According to ωB97M-V//ωB97X-D3(BJ), the reaction GeHF⁺(g) → GeF(g) + H⁺(g) (remark: not checked against measurements) has a dissociation energy at 0 K of 6.52 eV.
According to PBEsol on r2SCAN geometries, Au substituting for Ti in amorphous TiSi (site average) (remark: not checked against measurements; a learned potential made the glass; only 1 site gave a value; sites were chosen for an easy hop of the host's atom) has a barrier to hop into a neighbouring Ti vacancy of 0.49 eV.
At the RPBE on rescaled r2SCAN geometries level, H at an interstitial site in orthorhombic ZrSi2 [Cmcm, no. 63] (preferred site, H chemical potential from H2(g)) (remark: not checked against measurements) shows a solution energy (without zero-point energy) of 1.10 eV and a solution energy (with zero-point energy from r2SCAN) of 1.16 eV.
According to r2SCAN+rVV10, the initially bare amorphous InGaZnO4 surface after substitution of 2 Cl for each of 1.7 O atoms per nm² (1.16 nm² supercell) (remark: one patch of a glass that a learned potential made) has a mean Bader charge (added Cl bonded to 1 Ga) of -0.58 e and a mean Cl-Ga bond length (added Cl bonded to 1 Ga) of 2.122 Å.
According to ωB97M-V//r2SCAN+rVV10, SiMe3(NMe2) adsorbed on a free monolayer of WSe2 (coverage 0.66 per nm², intact) (remark: not checked against measurements) has an adsorption energy (negative if bound) of -0.66 eV.
At the ωB97X-D3(BJ) level, the transition state of the gas-phase ligand exchange Pt(acac)2 + BH3 → PtH(acac) + BH2OC(CH3)(CHC(CH3)(O)) (singlet path; acac: acetylacetonate) shows a Pt-O distance (breaking bond) of 2.01 Å, a Pt-O Mayer bond order (breaking bond) of 0.73, a B-H distance (breaking bond) of 1.24 Å, a B-H Mayer bond order (breaking bond) of 0.86, a Pt-H distance (forming bond) of 2.10 Å and a Pt-H Mayer bond order (forming bond) of 0.12.
At the r2SCAN+rVV10 level, a C atom (bonded to 3 H and O) of intact adsorbed Hf(MeCp)2Me(OMe) on hydroxylated monoclinic HfO2(-111), with 2.3 terminal OH and 2.3 bridging OH per nm² (coverage 0.76 per nm²) shows a shortest bond length C-H of 1.09 Å, a longest bond length C-H of 1.10 Å, a bond length C-O of 1.42 Å and a height above the adsorbate-free surface's top heavy atom of 1.0 Å.
At the RPBE//r2SCAN+rVV10 level, the reaction H* + H* → H2(g) (recombinative desorption) at neighbouring atoms of two dimers in one row (Si-H and Si-H) on otherwise clean Si(001)-2×1, with one Sn atom in the nearest like top site that isn't bonded to the site (2.36 nm² cell) (remark: not checked against measurements; a bare dimer is flat rather than buckled in some state; includes a rearrangement after desorption) shows a desorption energy of the gaseous product of -0.60 eV.
At the LDA level, tetragonal (P42/nmc) ZrO2 doped with Sn on 6.25% of the cation sites, plus uncompensated vacancies on 1.56% of the O sites (fully relaxed, single Zr30Sn2O63 SQS) (remark: the same calculation in r2SCAN+rVV10 missed its lab check) shows a mean static permittivity (at fixed strain) of 40.9, a lowest principal static permittivity (at fixed strain) of 21.2, a middle principal static permittivity (at fixed strain) of 50.0 and a highest principal static permittivity (at fixed strain) of 51.6.
At the r2SCAN ΔSCF level, the nearest metal to an H on metal at an O vacancy holding one H (charge -1; with two electrons trapped on metals) in amorphous In-Ga-Zn oxide (In:Ga:Zn = 1:3:2) (remark: not checked against measurements; a learned potential made the glass; without the cell's charged background, about 0.2 eV higher per unit of positive charge; some sites may ionize in a larger cell; some sites aren't minima in HSE06; some sites include a lasting rearrangement of the glass; most sites are probably less stable than at charge +1) shows a core-level Zn 2p binding-energy shift (relative to its element's mean in the defect-free film, mean over 6 sites where that is Zn) of -0.03 eV, a core-level Zn 2p binding-energy shift (relative to its element's mean in the defect-free film, lowest of 6 sites where that is Zn) of -0.33 eV and a core-level Zn 2p binding-energy shift (relative to its element's mean in the defect-free film, highest of 6 sites where that is Zn) of 0.20 eV.
According to r²SCAN, an O atom (bonded to 1 In, 1 Ga and 2 Zn; 3.61 Å from the defect) at interstitial H (charge -1; as H on metal; nearest metals Zn at 1.6 Å, Zn at 1.7 Å, Zn at 2.9 Å, Ga at 3.2 Å and In at 3.5 Å) in amorphous In-Ga-Zn oxide (In:Ga:Zn = 1:1:4) (remark: such values missed their lab check; a learned potential made the glass; usually not the lowest form at this charge; includes a lasting rearrangement of the glass) has a quadrupole coupling C_Q of ¹⁷O of 2.36 MHz and a field-gradient asymmetry η of 0.82.
According to optB88-vdW//PBE0-D3(BJ), the gas-phase reaction Al(C2H5)2(MeCp) → Al(C2H5)(MeCp)(CH2) + CH3 (remark: not checked against measurements) has a reaction enthalpy at 298 K of 333.2 kJ/mol.
At the optB88-vdW//rev-vdW-DF2 level, Ti(NH2)Cl3* dissociation to Ti(NH)Cl3* + H* on the TiN(100) surface exposing both N and Ti (remark: the same calculation in rev-vdW-DF2 missed its lab check) shows an activation barrier from the adsorbed reactant of 1.44 eV.
At the RPBE//rev-vdW-DF2 level, H2 on the silicon-terminated IrSi(011) surface, Miller index referred to axes b < a < c (remark: the same calculation in rev-vdW-DF2 missed its lab check) shows an adsorption energy (negative if bound) of 0.02 eV.
According to PBE0-D3(BJ)//ωB97X-D3(BJ), the gas-phase formation of Ta(NH2NH)Br4 and HBr from TaBr5 and N2H4 by protonolysis (remark: the same calculation in ωB97M-V missed its lab check on activation energies) has a transition-state enthalpy at 298 K (relative to the separated reactants, singlet path, step 2 of 2) of -53.1 kJ/mol.
At the r²SCAN level, an O vacancy with added F near the HfO2/Si(001) interface (0.3 Å into the amorphous HfO2 from interface 1, the upper (001) face of Si against HfO2) (remark: one site in one model; the defect moves or rebonds away from this site; a nearby site is lower; not checked against measurements) shows a passivation reaction energy (negative if exothermic) exchanging atoms with F2 molecules (Fermi level at mid-gap of Si) of -4.67 eV and a passivation reaction energy (negative if exothermic) from HF, releasing 1/2 H2 (Fermi level at mid-gap of Si) of -1.85 eV.
According to r2SCAN+rVV10, one CO2 molecule in amorphous SiBCN network in which 8% of the atoms are hydrogen (simulation cell Si28B24N54C8H10) (most favorable site in one cell, center to nearest glass atom 2.78 Å before insertion, shortest contact after insertion 2.41 Å for O–H, no thermal motion) (remark: the glass is a bond-switching model; for the intact gas, which may also react with the glass) has a Bader charge of the molecule of -0.03 e, a longest bond length in the molecule of 1.171 Å, a largest displacement of an atom of the glass of 0.10 Å and a strain energy of the glass of 0.01 eV.
According to rev-vdW-DF2, the reaction SiHN(C(CH3)(NCH(CH3)2))(CH(CH3)2)* → iPr-amd* + SiH* on Si-terminated CoSi2(111) (iPr-amd: N,N'-diisopropylacetamidinate) (remark: this method missed its lab check) has an activation barrier from the adsorbed reactant of 1.05 eV.
At the r²SCAN level, interstitial H paired with F sitting off-centre in the Al vacancy in cubic Al [Fm-3m, no. 225] (108 atoms in the defect-free supercell) shows a F-H distance (in the most stable configuration found) of 2.56 Å.
According to r²SCAN, Mg at the Cu(111)/TaN(0001) coincidence interface with Ta-terminated WC-type TaN (substituting for Cu 1.1 Å from the interface plane, one solute atom per 0.66 nm², matched at 4:3 surface cells, rotated by 30°, TaN strained by -0.6% and -0.6%) (remark: not checked against measurements; an idealized interface, with no sites tried inside the TaN) has a segregation energy from a substitutional site in bulk Cu (negative if bound) of 0.20 eV.
At the r2SCAN+rVV10 level, a Cl atom (bonded to Ta; Cl-Ta 2.35 Å; one of 4 alike) of intact adsorbed TaCl5 on α-cristobalite SiO2(101) with 4.9 single silanols per nm² (coverage 0.61 per nm²) shows a height above the adsorbate-free surface's top heavy atom of 2.0 Å.
At the ωB97X-D3(BJ) level, gaseous PF2Br⁺ (doublet, cation of: bromodifluorophosphine) shows a zero-point energy of 0.211 eV.
At the r2SCAN-D4//ωB97X-D3(BJ) level, the dipolar dissociation (DD) channel e⁻ + CFCl2I → I⁻ + [CFCl2]⁺ + e⁻ (gas phase) (remark: not checked against measurements) shows a thermochemical threshold energy at 0 K of 6.92 eV.
According to HSE, polar o-HfO2 co-doped with cation-site Nb (3.12%) and anion-site N (1.56%) (zero external stress, one Hf31NbO63N SQS supercell, one domain, index 1 for the long axis and 3 for the polar axis, pointing along P relative to fluorite) (remark: not checked against measurements) has an elastic constant C11 of 373 GPa, an elastic constant C22 of 422 GPa, an elastic constant C33 of 418 GPa, an elastic constant C23 of 134 GPa, an elastic constant C13 of 105 GPa and an elastic constant C12 of 139 GPa.